SiMe3Cl adsorbed on hydroxylated monoclinic ZrO2(001), with 7.5 bridging OH per nm² (coverage 0.93 per nm², intact) was studied in ωB97M-V//r²SCAN+rVV10 (remark: not checked against measurements; at best metastable, as a reacted form is lower in r2SCAN+rVV10), where its binding energy to the surface (negative if bound) equals -0.69 eV.
Vacancy-assisted diffusion of substitutional F on O sites in zircon-type ZrSiO4 (path: the lowest for long-range travel, charge +1) was studied in HSE06 (remark: a rival form or path lies close; not checked against measurements), where its pressure derivative of the migration barrier, dE_m/dP equals 1.8 Å³, its biaxial strain sensitivity of the activation energy for migration, (001) plane, tension positive equals -44 meV/%, its (∂E_m/∂ε)_min over orientations, uniaxial stress along [100], tension positive equals -93 meV/% and its max. dE_m/dε over orientations (uniaxial stress ∥ [100], tensile ε > 0) equals 51 meV/%.
Within r²SCAN+rVV10, tetragonal (P42/nmc) Hf0.5Zr0.5O2:Al,H with Al at a cation-site fraction of 3.12% and H at an anion-site fraction of 1.56% (stress-free, one quasi-random Zr16Hf15AlO63H cell) is found to have a mean atomic charge of Al from Bader analysis of 2.58 e, a mean atomic charge of Hf from Bader analysis of 2.73 e, a mean atomic charge of Zr from Bader analysis of 2.70 e, a mean atomic charge of O from Bader analysis of -1.37 e and a mean atomic charge of H from Bader analysis of -0.62 e.
an extra Al atom in amorphous W36Si14N50 (relaxed from the largest voids, mean over sites) was studied in PBEsol on r²SCAN geometries (remark: the same calculation in r2SCAN missed its lab check; a learned potential made the glass; the glass settled further at some sites; an estimate, as the glass settled further at some sites; single hops understate the barrier to diffusion), where its E_sol at the TS of the minimum-barrier hop (vs. bulk Al) equals 0.21 eV.
Within r2SCAN, the Fe_i defect in monoclinic hafnia (net spin 3 μB at charge +1 and 2 μB at charge 0) (remark: one vibration describes it poorly; the host also self-traps holes; such values missed their lab check) is found to have a luminescence band width at 0 K for capture of a hole by the defect with charge 0 of 0.39 eV.
The Si_Zn-Ag_Zn complex in ZnO (zinc oxide) (charge +2, C1 symmetry, local vibrational mode: the 3rd highest of 4) was studied in r2SCAN (remark: its lab check passed, but had no case like this), where its harmonic vibrational frequency shift on substituting ³⁰Si for the defect's ²⁸Si equals -11.9 cm^-1.
Within r2SCAN, Os interstitial migration in hexagonal ZrB2 (zirconium diboride) in #191 is found to have an Os magnetic moment in the lowest-energy configuration of 0 Bohr magnetons, a ground-state relaxation volume of 30.1 Å³, a d_min(Os-B) in the lowest-energy configuration of 2.04 Å and a d_min(Os-Zr) in the lowest-energy configuration of 2.64 Å.
Within BEEF-vdW on rev-vdW-DF2 geometries, an ordered monolayer of the thiol C6H5F9S (R-SH → RS* + H*, R = 1H,1H,2H,2H-perfluorohexyl, H* on a surface anion) on anatase-type TiO2 with a clean exposed (101) plane (2.58 molecules per nm², 1 per cell) (remark: not checked against measurements; protons moved, so the layer isn't quite the equation's product) is found to have an average reaction energy per adsorbate (uncoated surface and gas as reference, negative = favourable) of -1.05 eV.